Computed values

According to DFT (r2SCAN), a (100)-oriented tetragonal BaTeS2 surface (space group P-42_1m) (3.6 Å thin film) has a nearest-neighbor distance averaged over all atoms of 2.624 Å, a film thickness (nucleus to nucleus) of 2.207 Å and a shortest interatomic distance of 2.465 Å.

At the DFT (PBEsol) level, a (100) film of Cu3Si (about 7 Å thick, with Zn for the outermost Cu) shows a nearest-neighbor distance averaged over all atoms of 2.490 Å, a thickness between the outermost atoms of 6.039 Å and a distance from a substituted site to the nearest host atom in the film of 2.551 Å.

According to DFT (PBE), a (001)-oriented cubic PdSb2 surface (space group Pa-3) (9.8 Å thin film) has a nearest-neighbor distance averaged over all atoms of 2.661 Å, a film thickness (nucleus to nucleus) of 7.849 Å and a shortest interatomic distance of 2.640 Å.

According to DFT (PBEsol), a (11-20)-oriented trigonal AlInCO surface (space group P3m1) (5.2 Å thin film) has a nearest-neighbor distance averaged over all atoms of 1.927 Å, a film thickness (nucleus to nucleus) of 4.021 Å and a shortest interatomic distance of 1.800 Å.

According to DFT (PBEsol), a (010)-oriented monoclinic In2Ga2PAs3 surface (space group Cm) (4.1 Å thin film) has a nearest-neighbor distance averaged over all atoms of 2.413 Å, a film thickness (nucleus to nucleus) of 2.850 Å and a shortest interatomic distance of 2.289 Å.

According to DFT (PBE), the (100) surface of CrB-type YSi (space group Cmcm) (6.4 Å film) has a nearest-neighbor distance averaged over all atoms of 2.686 Å, a film thickness (nucleus to nucleus) of 4.273 Å and a shortest interatomic distance of 2.409 Å.

At the DFT (PBE) level, a (100)-oriented orthorhombic InAl4Sb5 surface (space group Imm2) (8.9 Å thin film) shows a nearest-neighbor distance averaged over all atoms of 2.702 Å, a film thickness (nucleus to nucleus) of 7.410 Å and a shortest interatomic distance of 2.672 Å.

According to DFT (PBEsol), a (100)-oriented MnP-type NiSi surface (10.2 Å thin film) has a nearest-neighbor distance averaged over all atoms of 2.263 Å, a film thickness (nucleus to nucleus) of 9.269 Å and a shortest interatomic distance of 2.223 Å.

According to DFT (PBEsol), a (010)-oriented orthorhombic WTiO4 surface (space group Cmmm) (13.7 Å thin film) has a nearest-neighbor distance averaged over all atoms of 1.941 Å, a film thickness (nucleus to nucleus) of 13.16 Å and a shortest interatomic distance of 1.835 Å.

According to DFT (PBE), the (0001) surface of hcp Al (space group P63/mmc) (4.7 Å film) has a nearest-neighbor distance averaged over all atoms of 2.855 Å, a film thickness (nucleus to nucleus) of 2.393 Å and a shortest interatomic distance of 2.855 Å.

According to DFT (PBE), a (11-20)-oriented rhombohedral Ga3Al2P4As surface (space group R3m) (3.9 Å thin film) has a nearest-neighbor distance averaged over all atoms of 2.320 Å, a film thickness (nucleus to nucleus) of 2.661 Å and a shortest interatomic distance of 2.302 Å.

According to DFT (PBEsol), a (11-20)-oriented trigonal MgCd2ZnS4 surface (space group P3m1) (4.0 Å thin film) has a nearest-neighbor distance averaged over all atoms of 2.354 Å, a film thickness (nucleus to nucleus) of 2.530 Å and a shortest interatomic distance of 2.247 Å.